Within r2SCAN+rVV10 with HSE06 band edges, CsPbCl₃(100) with a NaCl(100) overlayer is found to have a valence band offset ΔEv (positive if lower in CsPbCl₃) of -2.74 eV and a conduction band offset ΔEc (positive if lower in CsPbCl₃) of 2.39 eV.
Within r2SCAN+rVV10 with HSE06 band edges, Fm-3m Mg2Sn(110) on C2/c BiVO4(11-1) is found to have a valence band offset ΔEv (positive if lower in BiVO₄) of 3.18 eV and a conduction band offset ΔEc (positive if lower in BiVO₄) of 0.0858 eV.
Within r2SCAN+rVV10 with HSE06 band edges, Fm-3m KI(100) on Pbca HfO2(001) is found to have a valence band offset ΔEv (positive if lower in HfO₂) of 1.93 eV and a conduction band offset ΔEc (positive if lower in HfO₂) of 0.630 eV.
Within r2SCAN+rVV10 with HSE06 band edges, Fm-3m KBr(100) on P-4m2 Si3Ge(112) [diamond structure (110)] is found to have a valence band offset ΔEv (positive if lower in Si₃Ge) of -1.75 eV and a conduction band offset ΔEc (positive if lower in Si₃Ge) of 2.94 eV.